{"compound": "CsVBr3", "space_group": "P63/mmc, #194", "method": "r2SCAN+U+rVV10 and HSE06", "highest longitudinal-optic (LO) polar mode frequency [1/cm]": 256}
{"compound": "RbCdBr3", "space_group": "Pnma", "method": "r2SCAN and r2SCAN+rVV10", "highest longitudinal-optic (LO) polar mode frequency [1/cm]": 185}
{"compound": "BaCu3O4", "space_group": "Cmmm, #65", "method": "PBEsol+U", "highest longitudinal-optic (LO) polar mode frequency [1/cm]": 611}
{"compound": "Al2VO5", "space_group": "Cmcm, #63", "method": "r2SCAN+U and HSE06", "highest longitudinal-optic (LO) polar mode frequency [1/cm]": 944}
{"compound": "AgPtAsS2", "space_group": "Cmc21, #36", "method": "r²SCAN", "highest longitudinal-optic (LO) polar mode frequency [1/cm]": 377}
{"compound": "barium nonahydridorhenate", "space_group": "Cmcm, #63", "method": "r²SCAN", "highest longitudinal-optic (LO) polar mode frequency [1/cm]": 2137}
{"compound": "ordered Ag2Se0.5S0.5", "space_group": "P4mm, #99", "method": "r²SCAN", "highest longitudinal-optic (LO) polar mode frequency [1/cm]": 286}
{"compound": "Ga2Si2O7", "space_group": "C2/m, #12", "method": "r²SCAN", "highest longitudinal-optic (LO) polar mode frequency [1/cm]": 1302}
{"compound": "CuMnP2O7", "space_group": "C2, #5", "method": "r2SCAN+U and HSE06", "highest longitudinal-optic (LO) polar mode frequency [1/cm]": 1214}
{"compound": "palladium(II) oxychloride", "space_group": "I41/amd, #141", "method": "r²SCAN", "highest longitudinal-optic (LO) polar mode frequency [1/cm]": 647}
{"compound": "AuGaTe", "space_group": "P21/c, #14", "method": "r2SCAN and r2SCAN+rVV10", "highest longitudinal-optic (LO) polar mode frequency [1/cm]": 251}
{"compound": "ZnBe3Se4", "space_group": "P-43m, #215", "method": "r²SCAN", "highest longitudinal-optic (LO) polar mode frequency [1/cm]": 564}
{"compound": "Sr2ZnP2", "space_group": "Ibam, #72", "method": "r2SCAN and r2SCAN+rVV10", "highest longitudinal-optic (LO) polar mode frequency [1/cm]": 309}
{"compound": "barium tetrafluorobromate", "space_group": "I-4, #82", "method": "r²SCAN", "highest longitudinal-optic (LO) polar mode frequency [1/cm]": 576}
{"compound": "CsLi2Cl3", "space_group": "Pbcn, #60", "method": "r2SCAN and r2SCAN+rVV10", "highest longitudinal-optic (LO) polar mode frequency [1/cm]": 454}
{"compound": "BaSr2As4", "space_group": "Fdd2, #43", "method": "r2SCAN and r2SCAN+rVV10", "highest longitudinal-optic (LO) polar mode frequency [1/cm]": 243}